CaB2SiO6 [R-3] | PET-MAD-S 1.6 (machine-learned potential) | atomic volume: 9.4 Å³ per atom
PbSe2 [I4/mcm] | r²SCAN | atomic volume: 27.3 Å³ per atom
zinc-blende Si0.5Ge0.5, +1.5% (111) biaxial strain | SevenNet-l3i5 (machine-learned potential) | atomic volume: 22.3 Å³ per atom
AlSc2YN4 [R-3m] | HSE | atomic volume: 11.3 Å³ per atom
Zr5Mo [C2/m] | r²SCAN | atomic volume: 21.8 Å³ per atom
SnPb2STe2 [Imm2] | optPBE-vdW | atomic volume: 32.5 Å³ per atom
CuAgMg [P4/nmm] | r²SCAN | atomic volume: 15.8 Å³ per atom
MgP2 [Pna21] | MACE-MPA-0 (machine-learned potential) | atomic volume: 22.9 Å³ per atom
PtNiAgAl3 [P4mm] | r²SCAN-L | atomic volume: 14.2 Å³ per atom
LaHfNi2Ge2 [P-3m1] | LDA | atomic volume: 17.4 Å³ per atom
Hf2Lu2O7 [C2/m] | MACE-MPA-0 (machine-learned potential) | atomic volume: 15.8 Å³ per atom
MgSr5S6 [C2/m], [010] axis strained uniaxially by -2.4% | GGA-PBEsol | atomic volume: 24.8 Å³ per atom
AuRuZrSc [P4mm] | vdW-DF3-opt2 | atomic volume: 18.1 Å³ per atom
NiCoIr10 [I4/mmm] | optPBE-vdW | atomic volume: 14.2 Å³ per atom
YPbGe [Pm] | vdW-DF3-opt1 | atomic volume: 24.1 Å³ per atom
Ca2Au2AsBi [P3m1] | HSE | atomic volume: 24.4 Å³ per atom
InCu2Mg3 [P4/mmm], -0.75% (001) biaxial strain | PET-MAD-S 1.6 (machine-learned potential) | atomic volume: 17.5 Å³ per atom
Zr3N2 [R-3m], under 1.5 GPa | vdW-DF-cx | atomic volume: 14.2 Å³ per atom
CoFeSrSi2 [I-4m2], +1.5% (001) biaxial strain | GGA-PBEsol | atomic volume: 16.3 Å³ per atom
Pb2BaO3 [Immm] | r²SCAN+rVV10 | atomic volume: 18.6 Å³ per atom
AgRuTi4 [P4/mmm] | HSE | atomic volume: 16.2 Å³ per atom
Ru2Al3 [I4/mmm] | LDA | atomic volume: 13.2 Å³ per atom
ordered Zn0.5Hg0.5Se0.25Te0.75 [P3m1], -2.4% (10-10) biaxial strain | LDA | atomic volume: 28.5 Å³ per atom
MoHf3N4 [I4/mmm] | HSE | atomic volume: 11.2 Å³ per atom